Simulation summary

PET-OMat-S (machine-learned potential) run on CdAg₂GeSe₃Te (space group Cm), -0.8% equibiaxial strain in (010) (remark: without LO-TO splitting) finished: ω_max(Γ) = 242 cm⁻¹
PET-OMAD-S (machine-learned potential) run on YPdZn (space group Cmcm) (remark: without LO-TO splitting) finished: ω_max(Γ) = 184 cm⁻¹
hybrid DFT (HSE06) run on hexagonal InFeO3 (space group P63/mmc) (remark: not the ground state; without LO-TO splitting) finished: ω_max(Γ) = 661 cm⁻¹
rev-vdW-DF2 run on AlGeTe (space group R-3m) (remark: without LO-TO splitting) finished: ω_max(Γ) = 392 cm⁻¹
HISS run on GaYSc₂N₄ (space group C2/m) (remark: without LO-TO splitting) finished: ω_max(Γ) = 688 cm⁻¹
SevenNet-0 (machine-learned potential) run on Ta3Mo (space group Immm) (remark: without LO-TO splitting) finished: ω_max(Γ) = 145 cm⁻¹
rVV10 run on TiHfSe₂Te₂ (space group Pm), using the HfZrSe₂Te₂ cell parameters (remark: without LO-TO splitting) finished: ω_max(Γ) = 234 cm⁻¹
DFT (r2SCAN) run on BaCa3S4 (space group Cmmm), +4.5% shear strain between [001] and [100] (remark: without LO-TO splitting) finished: ω_max(Γ) = 286 cm⁻¹